AlB2-type NbB2 (P6/mmm): theory against experiment

Lattice thermal conductivity at 300 K: calculated: DFT-r2SCAN 83 W/(m K) | lab: 16.7 W/(m K) (thermal conductivity, hexagonal); 16.75 W/(m K) (thermal conductivity, hexagonal, ceramic, 296 K)
Lattice constant a: calculated: rev-vdW-DF2 3.103 Å; B3LYP 3.104 Å; DFT-HSE06 3.085 Å; DFT-PBEsol 3.096 Å; revPBE+D3 3.068 Å; HSE06+D3 3.066 Å; r2SCAN+rVV10 3.1 Å; PBE0 3.098 Å; DFT-r2SCAN 3.101 Å; DFT (LDA) 3.075 Å; r2SCANh 3.101 Å; r2SCAN+D4 3.097 Å; RPBE 3.124 Å; DFT-PBE 3.108 Å | lab: 3.085 Å (hexagonal)